[r2SCAN+rVV10] initially bare α-MoO3(010), after replacing 3.1 O per nm² by S, simulation cell with a 1.29 nm² cross-section parallel to the surface (remark: from a provisional projection; the slab may be too thin): arithmetic mean of the S-Mo ICOHP over added S atoms bonded to 1 Mo = -7.85 eV, mean ICOBI per S–Mo bond, added S with 1 Mo neighbors = 2.00